{"compound": "tetragonal SrSbSe2F", "space_group": "#129", "method": "rev-vdW-DF2", "calculated band gap of a free layer [eV]": 0.08}
{"compound": "monoclinic BaZnBF7", "space_group": "#11", "method": "r2SCAN+rVV10", "bulk modulus [GPa]": 58}